Simulation summary

1. tetragonal Zr2NiAl8 (space group P4/mmm, #123), neutral aluminum vacancy (site 2 of 3), 33-atom host supercell, chemical potentials taken from the elemental phases: PBEsol E_f 1.32 eV
2. In5AlPSb5 (space group P1), neutral P-on-Sb antisite (site 2 of 5), 36-atom cell, from the pure elements: MS-B86bl (remark: doubtful: it includes the strain energy of another functional's geometry) E_f -0.17 eV
3. Pd6Ga8Al (space group R-3), neutral Ga vacancy (6-fold site), 30-atom cell, from the pure elements: HSE06 (remark: doubtful: it includes the strain energy of another functional's geometry) E_f 1.42 eV
4. trigonal ordered Ta1.5Nb0.5TiC3 (space group P3m1, #156), neutral titanium vacancy (site 1 of 2), 48-atom host supercell, chemical potentials taken from the elemental phases: r²SCAN E_f 6.60 eV
5. cubic Zr6PtPd (space group Pm-3, #200), neutral zirconium-on-platinum antisite defect, 32-atom host supercell, chemical potentials taken from the elemental phases: r²SCAN+SOC E_f 3.33 eV
6. tetragonal Pt2Ge (space group I4/mmm, #139), neutral platinum vacancy, germanium-rich, 24 atoms/cell: r²SCAN E_f 0.57 eV
7. monoclinic Ga7P4As3 (space group Cm, #8), neutral arsenic-on-phosphorus antisite defect (site 2 of 4), 42-atom host supercell, chemical potentials taken from the elemental phases: LDA (remark: doubtful: it includes the strain energy of another functional's geometry) E_f 0.11 eV
8. rhombohedral ordered In0.4Al0.6P0.2As0.8 (space group R3m, #160), neutral arsenic vacancy (next to 4 In), 40-atom host supercell, chemical potentials taken from the elemental phases: HSE06 (remark: doubtful: it includes the strain energy of another functional's geometry) E_f 2.59 eV
9. trigonal SrRhCoO6 (space group P312, #149), neutral oxygen vacancy, 27-atom host supercell, chemical potentials taken from the elemental phases: r²SCAN-L (remark: doubtful: it includes the strain energy of another functional's geometry) E_f 1.46 eV
10. orthorhombic TiTaCo4Pt2 (space group Pmm2, #25), neutral cobalt-on-platinum antisite defect (next to 6 Co, 2 Pt and 4 Ta), 32-atom host supercell, chemical potentials taken from the elemental phases: r²SCAN (remark: doubtful) E_f 0.74 eV
11. monoclinic MgCd4HgTe6 (space group Cm, #8), neutral tellurium vacancy (site 6 of 6), 36-atom host supercell, chemical potentials taken from the elemental phases: r²SCAN+D3(BJ)-ATM (remark: doubtful: it includes the strain energy of another functional's geometry) E_f 2.15 eV
12. In4PAs2Sb (space group P-42m), neutral P vacancy, 32-atom cell, from the pure elements: LDA (remark: doubtful: it includes the strain energy of another functional's geometry) E_f 2.42 eV